With revPBE, we obtain for monoclinic ZrGeSi4N8 (Pm, no. 6) (remark: doubtful: it includes the strain energy of another functional's geometry) a mixing enthalpy with respect to P21/m GeSi2N4 and P21/m ZrSi2N4 of 29.13 meV per atom.